r²SCAN+rVV10 run on trigonal SiO2(10-10)/fcc Pd(111) stack (remark: this method missed its lab check) finished: static permittivity of the film's bulk crystal along the normal = 4.51, electronic permittivity of the film's bulk crystal along the normal = 2.43
r²SCAN+rVV10 run on cubic C(100)/tetragonal TiAl(110) stack, which rearranged (remark: this method missed its lab check) finished: static permittivity of the film's bulk crystal along the normal = 5.79, electronic permittivity of the film's bulk crystal along the normal = 5.79
r²SCAN+rVV10 run on tetragonal Zr3GeO8(101)/fcc Au(111) stack (remark: this method missed its lab check) finished: static permittivity of the film's bulk crystal along the normal = 24.4, electronic permittivity of the film's bulk crystal along the normal = 4.86
r²SCAN+rVV10 run on Pmc21 AlGaN2(100) on Fm-3m Cu(110) (remark: this method missed its lab check) finished: static permittivity of the film's bulk crystal along the normal = 8.63, electronic permittivity of the film's bulk crystal along the normal = 4.74
r²SCAN+rVV10 run on orthorhombic AlGaN2(010)/hexagonal Ti(10-11) stack, which rearranged (remark: this method missed its lab check) finished: static permittivity of the film's bulk crystal along the normal = 8.62, electronic permittivity of the film's bulk crystal along the normal = 4.74
r²SCAN+rVV10 run on tetragonal MgF2(100)/cubic RuAl(100) stack (remark: this method missed its lab check) finished: static permittivity of the film's bulk crystal along the normal = 5.29, electronic permittivity of the film's bulk crystal along the normal = 1.96
r²SCAN+rVV10 run on cubic ZrO2(110) (distorted by relaxation)/fcc Au(110) stack (remark: this method missed its lab check) finished: static permittivity of the film's bulk crystal along the normal = 37.8, electronic permittivity of the film's bulk crystal along the normal = 5.33
r²SCAN+rVV10 run on cubic BaZrO3(110)/cubic NiAl(110) stack (remark: this method missed its lab check) finished: static permittivity of the film's bulk crystal along the normal = 50.1, electronic permittivity of the film's bulk crystal along the normal = 4.51
r²SCAN+rVV10 run on Pmc21 ScAlN2(010) on Pm-3m RuAl(110) (remark: this method missed its lab check) finished: static permittivity of the film's bulk crystal along the normal = 9.84, electronic permittivity of the film's bulk crystal along the normal = 5.24
r²SCAN+rVV10 run on tetragonal HfO2(001)/fcc Ni(100) stack (remark: this method missed its lab check) finished: static permittivity of the film's bulk crystal along the normal = 16.9, electronic permittivity of the film's bulk crystal along the normal = 4.48
r²SCAN+rVV10 run on perovskite LaLuO3(100)/fcc Au(110) stack (remark: this method missed its lab check) finished: static permittivity of the film's bulk crystal along the normal = 25.0, electronic permittivity of the film's bulk crystal along the normal = 4.44
r²SCAN+rVV10 run on ferroelectric orthorhombic ZrO2(100)/tetragonal MoO2(001) stack (remark: this method missed its lab check) finished: static permittivity of the film's bulk crystal along the normal = 21.5, electronic permittivity of the film's bulk crystal along the normal = 4.96